{"formula": "ordered Ba0.5Sr0.5AuSF", "sg": "P4mm, No. 99", "xc": "DFT-LDA", "average volume per atom [Å³/atom]": 18.4}
{"formula": "CoNi2InSb", "sg": "P-6m2, No. 187", "xc": "MACE-MPA-0 (machine-learned potential)", "E_f [eV per atom]": -0.08}
{"formula": "TaNb2ReS8", "sg": "P-6m2, No. 187", "xc": "HSE06+D3(BJ)", "theoretical band gap Eg [eV]": 0.00}
{"formula": "Li2BaGeSTeSe2", "sg": "Cm", "xc": "AM05", "average volume per atom [Å³/atom]": 26.6}
{"formula": "C5H12Te4", "sg": "I-4, No. 82", "xc": "HSE06 hybrid DFT", "CBM effective mass [m0]": 0.95}
{"formula": "VCrIr6", "sg": "P4/mmm, No. 123", "xc": "DFT (PBEsol)", "magnetization M [Bohr magnetons per atom]": 0.17}
{"formula": "Ga2Se2Te", "sg": "R3m, No. 160", "xc": "optPBE-vdW", "E_f [eV per atom]": -0.33}
{"formula": "CIN", "sg": "R3m, No. 160", "xc": "r²SCAN+D3(BJ)+SOC", "remark": "doubtful", "CBM effective mass [m0]": 0.93}